Calculated properties

BaPbS6Zr2 (space group P21/m) by r2SCAN+rVV10 -> total magnetic moment per atom 0.00 μ_B/atom